{"formula": "ZB AsIn", "lab value": "longitudinal speed of sound 4.2 km/s, transverse speed of sound 2.35 km/s, Debye temperature 249 K (sphalerite, 0 K)", "xc": "BEEF-vdW", "longitudinal elastic wave velocity [km/s]": 3.85, "transverse sound velocity v_t [km/s]": 2.16, "Θ_D [K]": 228}
{"formula": "Cl5KPb2", "sg": "P21/c", "xc": "PET-MAD, harmonic, on a structure that the potential relaxed and DFT didn't", "remark": "it relaxed far from the starting structure; without LO-TO splitting", "highest Γ-point phonon frequency [cm^-1]": 217}